- Tl2Cu7Sn2O12 (C2/m): r2SCAN+U+rVV10 density ρ 6.59 g/cm3
- orthorhombic Sc3TaO7 (C222_1): r2SCAN meta-GGA density ρ 5.55 g/cm3, E_hull (compound itself excluded from the hull) 95 meV atom⁻¹, cohesive energy 7.19 eV/atom
- cubic Cu6TeS2 (Fd-3m): r2SCAN+rVV10 density ρ 6.57 g/cm3, E_hull (compound itself excluded from the hull) 153 meV atom⁻¹, cohesive energy 3.73 eV/atom
- rhombohedral Sc5C2N2 (R-3m), ISPIN = 1: r2SCAN+rVV10 density ρ 3.64 g/cm3, cohesive energy 6.44 eV/atom, density of states at the Fermi level 0.166 per eV per atom